[GGA-PBEsol] WMoGeSi3 in P4mm, (110) face, 9.1 Å thick layer: density of states N(E) averaged over approximately EF ± 0.2 eV = 0.498 states/eV per atom
[GGA-PBEsol] WO2, (100) surface slab, ~10 Å thick, outermost O replaced by S: density of states N(E) averaged over approximately EF ± 0.2 eV = 0.339 states/eV per atom
[AM05] NaLiGa8 in C2/m, (010) face, 8.4 Å thick layer (remark: doubtful): density of states N(E) averaged over approximately EF ± 0.2 eV = 0.276 states/eV per atom
[r2SCAN+SOC] NbWSe4 in Cm, sheet, 2 layers: density of states N(E) averaged over approximately EF ± 0.2 eV = 0.492 states/eV per atom